Calculated properties

Compound, Symmetry, Functional, Remark, Polycrystalline shear wave velocity [km/s], Debye temperature from elastic constants [K]
K3 Nb1 O2 S1 Se1, "Cm, #8", PBEsol, -, 1.782, 195.0
Cl6 Mn1 Rb1 V1, "P312, #149", PBEsol, -, 1.770, 194.3
Ca1 Cu3 O6 Sr2, "C2/m, #12", SevenNet-0 (machine-learned potential), -, 3.325, 467.9
Cs2 Se1 Te3 Ti2, "P1, #1", r2SCAN, -, 1.176, 113.2
Y3Sc2GaSe6, Cm, r2SCAN, -, 2.764, 320.6
Zn6SiGe2O12, P1, MACE-MPA-0 (machine-learned potential), -, 2.625, 368.8
Ag3 Au1 Cu4 Pt6, "P1, #1", PET-OMAD-S (machine-learned potential), -, 1.694, 233.8
O3 Ti1 Y1, "R3c, #161", MACE-MPA-0 (machine-learned potential), -, 3.137, 457.1
Fe4 Ni1, "R-3m, #166", PBEsol, doubtful, 3.975, 604.1
Co5 Fe2 Ni4 Pt1, "P-1, #2", EAM (force field), -, 2.447, 365.2
Co4 Ni5 Pt1, "Amm2, #38", EAM (force field), -, 2.542, 379.3
K1 Rb1 Si1 Zn1, "Amm2, #38", PBEsol, -, 1.695, 178.6
Lu2HfIn5, Cmmm, PET-OMAD-S (machine-learned potential), -, 1.722, 202.4
Ta6CN5, Amm2, PET-MAD-S 1.6 (machine-learned potential), -, 3.456, 504.8
Co1 Cu3 Mg1 Y1, "R3m, #160", SevenNet-l3i5 (machine-learned potential), -, 2.518, 338.8
Ag1 Hg2 Pd4, "Immm, #71", SevenNet-l3i5 (machine-learned potential), -, 1.597, 207.6
Al2 B3 In1 P3 Sb3, "P31m, #157", HSE06, -, 3.659, 443.9
As3 Bi6 Sb1 Se4, "P1, #1", PET-MAD-S 1.6 (machine-learned potential), -, 1.400, 149.6
ZnGa2S2TeSe, P1, PET-OMat-S (machine-learned potential), -, 2.311, 260.8
Be1 Cd4 Te5, "Imm2, #44", PBEsol, -, 1.706, 180.5
Ag1 Au3 Pd4 Zn2, "Amm2, #38", PET-OMAD-S (machine-learned potential), -, 1.837, 249.4
As4 Ca1 Cu4 F4 Pb3, "I4mm, #107", PET-MAD-S 1.6 (machine-learned potential), -, 1.600, 205.5
Ag2 Cd1 S3 Se1 Si1, "Cm, #8", PBEsol, -, 1.881, 224.4
Ag2 Au3 Ca1 Mg1, "C2, #5", PET-OMAD-S (machine-learned potential), -, 1.630, 204.8
Cu8 Ga3 In1 Sc2 Ti2, "I4/mmm, #139", PET-OMat-S (machine-learned potential), -, 1.718, 233.0
Cr1 Pd4, "I4/m, #87", PBEsol, not the ground state, 2.377, 327.9
B3 C3 Mo4 Sc4, "P-1, #2", PET-OMAD-S (machine-learned potential), -, 4.134, 576.2
Cr2 Mo3 N2 Pd2 W1, "Fmmm, #69", MACE-MPA-0 (machine-learned potential), -, 2.913, 412.5
Cd5 Hg4 S6 Te4 Zn1, "Cm, #8", SevenNet-0 (machine-learned potential), -, 1.344, 146.0
Co3 Fe1 Ni8, "P-31m, #162", PBEsol, -, 3.423, 520.4
Ir3 P8 Rh1, "P1, #1", SevenNet-l3i5 (machine-learned potential), -, 2.462, 331.9
Al4 Co3 Ru5 Ta4, "P-43m, #215", PET-OMat-S (machine-learned potential), -, 2.938, 403.0